Simulation summary

We ran MACE-MPA-0+D3(BJ) (machine-learned potential) on BrI3K2Pt [#38] and found that its heat of formation is -1.20 eV atom⁻¹.

When Cd3PbSSe3 [#25] is calculated with SCAN+rVV10, the heat of formation is -0.57 eV atom⁻¹.